DFT results

## (101)-oriented alpha-cristobalite SiO2 with a silanol number of 4.9 OH/nm2 (all single silanols), reaction Mg-O-H* + SiH3(NiPr2) → Mg-O-SiH3* + HNiPr2 (next cycle's ligand exchange; following O-H* + MgCp2 → O-Mg(C5H5)* + CpH and then O-Mg(C5H5)* + H2O → O-Mg(OH)* + CpH; the grafted Mg is bonded to two O and one OH of the surface), calculated in a cell of 1.63 square nanometers
transition-state theory on r2SCAN+rVV10 results
remark: this method missed its lab check on barriers; a higher saddle may lie on the way; the reference surface relaxed to a lower form; the starting fragment isn't quite the equation's; the surface rearranged as it relaxed
log10 surface reaction rate constant (s⁻¹, from the adsorbed state, 100 °C): 4.0
log10 surface reaction rate constant (s⁻¹, from the adsorbed state, 200 °C): 5.7
log10 surface reaction rate constant (s⁻¹, from the adsorbed state, 300 °C): 6.8
log10 surface reaction rate constant (s⁻¹, from the adsorbed state, 400 °C): 7.6